DFT results

Mo1 Nb1 [Cmmm], -1.5% biaxial strain in the (100) plane by DFT (PBEsol) => DOS within ~0.2 eV of EF 0.597 states/eV per atom, average electron speed at the Fermi level 8.020 10⁵ m/s, strain energy 10.88 meV per atom, mean in-plane stress σ∥ (positive = tensile) -6.864 GPa